DFT results

AlNiTe2Br2 [P-1]
functional: rev-vdW-DF2
remark: doubtful: the cell and its end members may not have kept one structure
energy of mixing from NiTeBr and AlTeBr in the C2/m structure: 18.21 meV/atom

AlNi3Te4Br4 [P1]
functional: SevenNet-l3i5 (machine-learned potential)
remark: doubtful: it includes the strain energy of another functional's geometry
energy of mixing from NiTeBr and AlTeBr in the C2/m structure: 30.95 meV/atom